Simulation summary

α-cristobalite SiO2 (101) with silanol number αOH = 4.9 nm⁻² (single silanols), N atom (in NH; bonded to H, and to O of the surface; accepting an H bond from O) of reacted atomic N (turned into NH (with H from the slab, on O)), coverage 0.61 per nm² by r²SCAN ΔSCF on r²SCAN+rVV10 geometries (remark: not checked against measurements; other products may be lower; about the mean of a spin-split line) -> initial-state part of the N 1s shift (relative to N bonded to 3 H in gaseous NH3) 3.14 eV
Dy2O3 in Ia-3, Cu on Dy's site, on the 8a site with 6 O neighbours at a mean 2.28 Å, with the pure elements as reservoirs by DFT-HSE06 (remark: the guest's 4f shell is frozen; not checked against measurements) -> formation energy with Fermi level in mid gap 8.44 eV, most stable charge with Fermi level in mid gap -1 e, formation energy with Fermi level at valence band top (charge +2) 8.62 eV, formation energy with Fermi level at valence band top (charge +1) 8.95 eV, formation energy with Fermi level at valence band top (charge 0) 9.45 eV, formation energy with Fermi level at valence band top (charge -1) 11.17 eV
freestanding (110)-oriented monoclinic Hf0.5Zr0.5O2 (P21/c) thin film with a thickness of 8 cation layers, Hf and Zr in alternate planes, with 1 × (3 O replaced by 2 N) on each face per 38 Å² cell by r²SCAN+rVV10 (remark: not checked against measurements) -> mean bond length of O bound to 2 cations (at the face with the higher vacuum level) 2.06 Å, mean Bader charge of O bound to 2 cations (at the face with the higher vacuum level) -1.36 e, mean bond length of O bound to 3 cations (at the face with the higher vacuum level) 2.13 Å, mean Bader charge of O bound to 3 cations (at the face with the higher vacuum level) -1.32 e
AlSb (F-43m) with 6.25% of the Sb atoms replaced by Te (1.1×10²¹ cm⁻³), periodic array of neutral dopants, at the undoped r2SCAN+rVV10 lattice, no spin-orbit coupling by TASK on r²SCAN geometries (remark: the same calculation in HSE06 missed its lab check) -> calculated change in the band gap on doping (between the host-like band edges) -0.035 eV